Computed values

1. vanadium platinum boride (VPtB) (Cmcm, no. 63): DFT-r2SCAN average QTAIM atomic volume of V 8.2 Å^3, average QTAIM atomic volume of Pt 17.6 Å^3, average QTAIM atomic volume of B 7.7 Å^3
2. Na5Cu3HAs4O16 (P-1, no. 2): r²SCAN+U average QTAIM atomic volume of Na 8.5 Å^3, average QTAIM atomic volume of Cu 10.5 Å^3, average QTAIM atomic volume of H 1.2 Å^3, average QTAIM atomic volume of As 7.7 Å^3, average QTAIM atomic volume of O 15.8 Å^3